Mg₂S₇Se₂TeZn₈ (space group Pm, #6) was studied in LDA (remark: doubtful: it includes the strain energy of another functional's geometry), where its E_mix (ref. MgZn₄SeTe₄ and MgZn₄SeS₄, both R3m) equals 9.347 meV atom⁻¹.